Ir(111) with one fcc-bound O atom per four top-layer Ir atoms (2×2 periodicity), surface Ir atom (bonded to H and 9 Ir, and to B of the adsorbate; 1.1 Å below the adsorbate-free surface's top heavy atom; one of 2 alike) beside reacted BH3 (split into B (on Ir and O), 2 × H (on Ir) and OH (with O from the slab, with no bond to the surface)), adsorbate coverage of 0.98 per nm²
functional: PBEsol ΔSCF on r²SCAN+rVV10 geometries
remark: its lab check passed, but had no case like this; other products may be lower
Ir 4f7/2 BE (vs. E_F, one-point calibration to experiment): 60.63 eV
Ir 4f7/2 BE shift from the substrate signal: -0.18 eV